Simulation summary

## Zr5ZnGe3 [P63/mcm]
r²SCAN results
relative mass taken up as H₂ in the first step: 0.20 %